First-principles data

We ran HSE06 on a sheet of FeGeOSe (space group Pca21) (1 layer) (remark: not the ground state) and found that its largest single-site spin moment (m_max) is 3.438 μ_B. When In4NiCoSc6 (space group I4/mmm, no. 139) is calculated with optB88-vdW (remark: doubtful: a missing or small moment may come from starting with too little spin, or none), the largest single-site spin moment (m_max) is 0.000 μ_B.